According to r2SCAN, Al3 Pd2 [No. 164] (D5₁₃ lattice, pulled along [10-10], other five stress components held at zero) has a lateral strain ε_lat normal to the plane containing the load axis and [-12-10] at 15% longitudinal tensile strain of -1.6 %, a lateral strain ε_lat normal to the plane containing the load axis and [-12-10] at 17.5% longitudinal tensile strain of -1.6 %, a lateral strain ε_lat normal to the plane containing the load axis and [-12-10] at 20% longitudinal tensile strain of -1.6 %, a lateral strain ε_lat normal to the plane containing the load axis and [-12-10] at 22.5% longitudinal tensile strain of -1.5 % and a lateral strain ε_lat normal to the plane containing the load axis and [-12-10] at 25% longitudinal tensile strain of -1.5 %.
At the r2SCAN level, Sb at the Σ3 (110) twist grain boundary in bcc Mo (substituting on the most compressed Mo site, one solute atom per 0.84 nm²) (remark: this method missed its lab check) shows an impurity segregation energy with respect to the substitutional position in bulk Mo (negative = attractive) of 0.09 eV.